First-principles data

PW6B95-D3(BJ)//ωB97X-D3(BJ) gives the reactant complex of the gas-phase ligand exchange TaH2I3 + BH3 → TaH3I2 + BH2I (singlet) (remark: not checked against measurements) an enthalpy at 298 K relative to the separated reactants of -188.8 kJ/mol.
PW6B95-D3(BJ)//ωB97X-D3(BJ) gives the gas-phase adduct of Mo(C₆H₆)(CO)₂ with Si₂H₆ preceding oxidative addition to form Mo(C₆H₆)(SiH₃)₂(CO)₂ (singlet) (remark: not checked against measurements) an enthalpy at 298 K relative to the separated reactants of -131.9 kJ/mol.
ωB97M-V//ωB97X-D3(BJ) predicts that an intermediate of the gas-phase ligand exchange Ir(acac)(CO)2 + TiCl4 → IrCl(CO)2 + Ti(acac)Cl3 (singlet, with both the old and the new bonds; acac: acetylacetonate) (remark: not checked against measurements) has an enthalpy at 298 K relative to the separated reactants of -53.2 kJ/mol.
ωB97M-V//ωB97X-D3(BJ) gives the reactant-side minimum of the gas-phase protolysis Pt(acetylacetonate)2 + HN(CH₃)₂ → Pt(N(CH₃)₂)(acetylacetonate) + acetylacetone (singlet; Hacac: acetylacetone (enol), acac: acetylacetonate) (remark: not checked against measurements) an enthalpy at 298 K relative to the separated reactants of -36.0 kJ/mol.
ωB97M-V//ωB97X-D3(BJ) predicts that the reactant complex of the gas-phase protolysis HfCl4 + PH3 → Hf(PH2)Cl3 + HCl (singlet) (remark: not checked against measurements) has an enthalpy at 298 K relative to the separated reactants of -38.5 kJ/mol.
PW6B95-D3(BJ)//ωB97X-D3(BJ) predicts that the post-reaction complex of the ligand exchange In(CH₃)Cl₂ + Al(CH₃)₃ → In(CH₃)₂Cl + Al(CH₃)₂Cl in the gas phase (singlet) (remark: not checked against measurements) has an enthalpy at 298 K relative to the separated reactants of -175.5 kJ/mol.
ωB97M-V//ωB97X-D3(BJ) gives an intermediate of the gas-phase ligand exchange IrCl(CO)3 + AlI3 → IrI(CO)3 + AlClI2 (singlet, with both the old and the new bonds, off the path) (remark: not checked against measurements) an enthalpy at 298 K relative to the separated reactants of -105.9 kJ/mol.
r2SCAN-D4//ωB97X-D3(BJ) predicts that the reactant complex of the gas-phase oxidative addition Rh(EtCp) + H2S → RhH(EtCp)(SH) (triplet) (remark: not checked against measurements) has an enthalpy at 298 K relative to the separated reactants of -128.8 kJ/mol.
PBE0-D3(BJ)//ωB97X-D3(BJ) predicts that the reactant complex of the gas-phase protolysis WH2Cp2 + CH3C(O)OH → WH(CH3C(O)O)Cp2 + H2 (singlet) (remark: not checked against measurements) has an enthalpy at 298 K relative to the separated reactants of -39.8 kJ/mol.
r2SCAN-D4//ωB97X-D3(BJ) predicts that an intermediate of the gas-phase ligand exchange Sc(acac)3 + BH3 → ScH(acac)2 + BH2OC(CH3)(CHC(CH3)(O)) (singlet, with both the old and the new bonds; acac: acetylacetonate) (remark: not checked against measurements) has an enthalpy at 298 K relative to the separated reactants of -96.4 kJ/mol.
PBE0-D3(BJ)//ωB97X-D3(BJ) gives the reactant adduct in the vapor-phase ligand-exchange step IrCl₃ + SiH₂I₂ → IrCl₂I + SiH₂ClI (triplet) (remark: not checked against measurements; strong spin-orbit coupling is left out) an enthalpy at 298 K relative to the separated reactants of -127.6 kJ/mol.
PW6B95-D3(BJ)//ωB97X-D3(BJ) gives the pre-reaction complex of the gas-phase silylation SnCl₂ + SiH₂Cl₂ → Sn(SiHCl₂)Cl + HCl (singlet) (remark: not checked against measurements) an enthalpy at 298 K relative to the separated reactants of -29.3 kJ/mol.
PBE0-D3(BJ)//ωB97X-D3(BJ) gives an intermediate of the gas-phase ligand exchange Ni(acac)2 + Al(CH3)2Cl → Ni(acac)Cl + Al(acac)(CH3)2 (triplet, with both the old and the new bonds; acac: acetylacetonate) (remark: not checked against measurements; a ground state's spin is unsure) an enthalpy at 298 K relative to the separated reactants of -146.5 kJ/mol.
r2SCAN-D4//ωB97X-D3(BJ) gives the product complex of the gas-phase reaction CoCp2 + C6H5OH → Co(OC6H5)Cp + CpH (doublet; second reactant: a molecular model of a phenolic hydroxyl; surface modeled: an oxidised carbon mask, or a resist) (remark: not checked against measurements) an enthalpy at 298 K relative to the separated reactants of 11.7 kJ/mol.
PW6B95-D3(BJ)//ωB97X-D3(BJ) predicts that the post-reactive complex in the gas-phase reaction of RhF₆ with HCOOH to give Rh(HCOO)F₅ and HF (quartet) (remark: not checked against measurements) has an enthalpy at 298 K relative to the separated reactants of -103.6 kJ/mol.
PBE0-D3(BJ)//ωB97X-D3(BJ) predicts that the pre-reaction adduct of Ta(N(CH₃)₂)5 and N₂H₄ on the gas-phase protolysis path yielding Ta(N(CH₃)₂)4(NH₂NH) + HN(CH₃)₂ (singlet) (remark: not checked against measurements) has an enthalpy at 298 K relative to the separated reactants of -47.1 kJ/mol.